First-principles data

With r2SCAN+rVV10, we obtain for the (103) surface of thallium vanadium chloride TlVCl6 (C2/c, No. 15) a surface formation energy of 0.2 J/m^2.

Calculations on the (10-11) surface of cobalt platinum silicide Co3PtSi4 (R3, No. 146) (ISPIN = 1) with r2SCAN meta-GGA yield a surface formation energy of 1.3 J/m^2.

Calculations on the (211) surface of thallium gadolinium titanium oxide TlGdTi2O6 (Pmn21, No. 31) with r2SCAN meta-GGA yield a surface formation energy of 0.7 J/m^2.

Calculations on the (10-1) surface of magnesium titanium oxide Mg2Ti3O8 (P-1, No. 2) with r2SCAN meta-GGA yield a surface formation energy of 1.0 J/m^2.

With r2SCAN meta-GGA, we obtain for the Nb5PS4(10-11) surface (P-6m2, No. 187) a surface formation energy of 1.5 J/m^2.

Calculations on the (130) surface of LaSnBi intermetallic (Cmcm, No. 63) with r2SCAN meta-GGA yield a surface formation energy of 0.7 J/m^2.

Calculations on the (110) surface of Zn5Ni2O9 (I41/acd) (no spin) with r2SCAN+U yield a surface formation energy of 1.2 J/m^2.

With r2SCAN+rVV10, we obtain for the B2NOF7(121) surface (P1, No. 1) a surface formation energy of 0.2 J/m^2.

Calculations on the V4CAs3(10-17) surface (P63/mmc, No. 194) with r2SCAN meta-GGA yield a surface formation energy of 1.7 J/m^2.

With r2SCAN meta-GGA, we obtain for the TaMoCN(01-12) surface (P3m1, No. 156) a surface formation energy of 3.3 J/m^2.

Calculations on the (221) surface of MgF2 (Pbcn) with r2SCAN meta-GGA yield a surface formation energy of 0.9 J/m^2.

With r2SCAN+rVV10, we obtain for the ordered BiBr2.5Cl0.5(012) surface (Pm, No. 6) a surface formation energy of 0.2 J/m^2.

Calculations on the cubic BaTiO3(211) surface (Pm-3m, No. 221) with r2SCAN meta-GGA yield a surface formation energy of 0.9 J/m^2.

With r2SCAN meta-GGA, we obtain for the (10-14) surface of CaLa3Rh8 (R3m) a surface formation energy of 1.6 J/m^2.

With r2SCAN meta-GGA, we obtain for the (01-18) surface of rubidium yttrium scandium sulfide Rb2YScS4 (R-3m, No. 166) a surface formation energy of 0.3 J/m^2.

With r2SCAN meta-GGA, we obtain for the CuBe2BS4(101) surface (P-42m, No. 111) a surface formation energy of 0.6 J/m^2.

Calculations on the (100) surface of GaSn7 (P-43m) with r2SCAN meta-GGA (remark: perhaps lowered by a distortion) yield a surface formation energy of 0.6 J/m^2.

With r2SCAN meta-GGA, we obtain for the ordered Ge0.5Si0.5Te(10-14) surface (R3m, No. 160) a surface formation energy of 0.2 J/m^2.

Calculations on the (111) surface of iridium phosphide Ir2P (Fm-3m, No. 225) with r2SCAN meta-GGA yield a surface formation energy of 2.0 J/m^2.

With r2SCAN meta-GGA, we obtain for the (10-13) surface of Mn3Ni2Cu intermetallic (P-3m1, No. 164) a surface formation energy of 1.9 J/m^2.

With GGA-PBEsol, we obtain for the (10-14) surface of RuRh3 intermetallic (R-3m, No. 166) a surface formation energy of 2.5 J/m^2.

Calculations on the (11-3) surface of Pb2SnGeTe4 (Cm) with r2SCAN meta-GGA yield a surface formation energy of 0.2 J/m^2.

With r2SCAN+rVV10, we obtain for the K2Ba6Cd7Sn9Ge30(3-2-12) surface (R3, No. 146) (remark: perhaps lowered by a distortion) a surface formation energy of 0.8 J/m^2.

Calculations on the (10-12) surface of BiPd3Te2 (P63/mmc) with r2SCAN+rVV10 yield a surface formation energy of 0.7 J/m^2.

With r2SCAN meta-GGA, we obtain for the Al2TeO6(10-12) surface (P-31m, No. 162) a surface formation energy of 1.8 J/m^2.

Calculations on the (01-12) surface of tin selenide Sn2Se3 (R-3, No. 148) with r2SCAN meta-GGA (remark: perhaps lowered by a distortion) yield a surface formation energy of 0.1 J/m^2.

With r2SCAN meta-GGA, we obtain for the ordered RuIn0.5Ga2Al0.5(111) surface (Pnnm, No. 58) a surface formation energy of 1.3 J/m^2.

Calculations on the (01-12) surface of cesium beryllium bismuth telluride Cs6BeBi2Te (R-3m, No. 166) with r2SCAN+rVV10 yield a surface formation energy of 0.2 J/m^2.

With r2SCAN meta-GGA, we obtain for the B6TeO12(11-20) surface (R-3, No. 148) a surface formation energy of 0.2 J/m^2.

Calculations on the (101) surface of BiInTe (Pnma) with r2SCAN+rVV10 yield a surface formation energy of 0.5 J/m^2.

With r2SCAN+rVV10, we obtain for the GeSiB5(31-2) surface (C2/m, No. 12) a surface formation energy of 2.3 J/m^2.

Calculations on the (12-32) surface of Zr7NbW intermetallic (R3, No. 146) with r2SCAN meta-GGA yield a surface formation energy of 1.8 J/m^2.